1. In2MnZnCu2O6 (Pm, #6): r2SCAN+U compression modulus 137 GPa